{"compound": "rhombohedral PSi3Te4Y8", "space_group": "#166", "method": "r2SCAN+rVV10", "450 nm reflectance [%]": 33, "550 nm reflectance [%]": 35, "633 nm reflectance [%]": 38, "650 nm reflectance [%]": 39}
{"compound": "tetragonal Co2MgZr", "space_group": "#123", "method": "DFT-r2SCAN", "450 nm reflectance [%]": 49, "550 nm reflectance [%]": 54, "633 nm reflectance [%]": 58, "650 nm reflectance [%]": 58}
{"compound": "YSc2MgN", "space_group": "P4/mmm", "method": "DFT-r2SCAN", "450 nm reflectance [%]": 43, "550 nm reflectance [%]": 46, "633 nm reflectance [%]": 44, "650 nm reflectance [%]": 44}
{"compound": "tetragonal LiPZr", "space_group": "#139", "method": "DFT-r2SCAN", "450 nm reflectance [%]": 39, "550 nm reflectance [%]": 46, "633 nm reflectance [%]": 47, "650 nm reflectance [%]": 49}
{"compound": "TbPtSi", "space_group": "Pnma", "method": "DFT-r2SCAN", "450 nm reflectance [%]": 40, "550 nm reflectance [%]": 45, "633 nm reflectance [%]": 47, "650 nm reflectance [%]": 47}
{"compound": "Y2PdGa6", "space_group": "Fm-3m", "method": "DFT-r2SCAN", "450 nm reflectance [%]": 55, "550 nm reflectance [%]": 62, "633 nm reflectance [%]": 59, "650 nm reflectance [%]": 57}
{"compound": "cubic CuGaPdZn", "space_group": "#216", "method": "DFT-r2SCAN", "450 nm reflectance [%]": 41, "550 nm reflectance [%]": 33, "633 nm reflectance [%]": 91, "650 nm reflectance [%]": 92}
{"compound": "tetragonal GeRu2Si", "space_group": "#123", "method": "DFT-r2SCAN", "450 nm reflectance [%]": 47, "550 nm reflectance [%]": 43, "633 nm reflectance [%]": 44, "650 nm reflectance [%]": 44}
{"compound": "hexagonal Al3PtSi2Zr3", "space_group": "#189", "method": "DFT-r2SCAN", "450 nm reflectance [%]": 45, "550 nm reflectance [%]": 56, "633 nm reflectance [%]": 54, "650 nm reflectance [%]": 54}
{"compound": "orthorhombic In2IrZr", "space_group": "#63", "method": "DFT-r2SCAN", "450 nm reflectance [%]": 52, "550 nm reflectance [%]": 56, "633 nm reflectance [%]": 60, "650 nm reflectance [%]": 61}
{"compound": "tetragonal AgGe4La2Pt3", "space_group": "#115", "method": "DFT-r2SCAN", "450 nm reflectance [%]": 44, "550 nm reflectance [%]": 43, "633 nm reflectance [%]": 48, "650 nm reflectance [%]": 49}
{"compound": "monoclinic Pd3Pt4Zn", "space_group": "#12", "method": "DFT-r2SCAN", "450 nm reflectance [%]": 64, "550 nm reflectance [%]": 70, "633 nm reflectance [%]": 72, "650 nm reflectance [%]": 73}
{"compound": "La6FeIn2", "space_group": "I4/mmm", "method": "DFT-r2SCAN", "450 nm reflectance [%]": 54, "550 nm reflectance [%]": 57, "633 nm reflectance [%]": 54, "650 nm reflectance [%]": 55}
{"compound": "LiYCu2P2", "space_group": "P-3m1", "method": "DFT-r2SCAN", "450 nm reflectance [%]": 42, "550 nm reflectance [%]": 41, "633 nm reflectance [%]": 44, "650 nm reflectance [%]": 45}
{"compound": "monoclinic InSe4Ta", "space_group": "#12", "method": "r2SCAN+rVV10", "450 nm reflectance [%]": 31, "550 nm reflectance [%]": 44, "633 nm reflectance [%]": 43, "650 nm reflectance [%]": 43}
{"compound": "orthorhombic Mg2Rh4Si3", "space_group": "#64", "method": "DFT-r2SCAN", "450 nm reflectance [%]": 48, "550 nm reflectance [%]": 47, "633 nm reflectance [%]": 53, "650 nm reflectance [%]": 54}
{"compound": "monoclinic Bi3GePt2", "space_group": "#6", "method": "r2SCAN+rVV10", "450 nm reflectance [%]": 63, "550 nm reflectance [%]": 62, "633 nm reflectance [%]": 60, "650 nm reflectance [%]": 61}
{"compound": "BaSrGa4", "space_group": "P6/mmm", "method": "DFT-r2SCAN", "450 nm reflectance [%]": 41, "550 nm reflectance [%]": 24, "633 nm reflectance [%]": 51, "650 nm reflectance [%]": 51}
{"compound": "hexagonal B2BaCaPd8", "space_group": "#191", "method": "DFT-r2SCAN", "450 nm reflectance [%]": 50, "550 nm reflectance [%]": 52, "633 nm reflectance [%]": 49, "650 nm reflectance [%]": 49}
{"compound": "hexagonal AlBaZn", "space_group": "#187", "method": "DFT-r2SCAN", "450 nm reflectance [%]": 40, "550 nm reflectance [%]": 44, "633 nm reflectance [%]": 61, "650 nm reflectance [%]": 63}
{"compound": "tetragonal Au7PdSr2", "space_group": "#115", "method": "DFT-r2SCAN", "450 nm reflectance [%]": 43, "550 nm reflectance [%]": 52, "633 nm reflectance [%]": 51, "650 nm reflectance [%]": 49}
{"compound": "rhombohedral MgRh4Ti3", "space_group": "#166", "method": "DFT-r2SCAN", "450 nm reflectance [%]": 51, "550 nm reflectance [%]": 47, "633 nm reflectance [%]": 46, "650 nm reflectance [%]": 46}
{"compound": "hexagonal Rh3SbY2", "space_group": "#194", "method": "DFT-r2SCAN", "450 nm reflectance [%]": 54, "550 nm reflectance [%]": 60, "633 nm reflectance [%]": 57, "650 nm reflectance [%]": 57}
{"compound": "tetragonal BPt5Sc", "space_group": "#123", "method": "DFT-r2SCAN", "450 nm reflectance [%]": 54, "550 nm reflectance [%]": 54, "633 nm reflectance [%]": 51, "650 nm reflectance [%]": 50}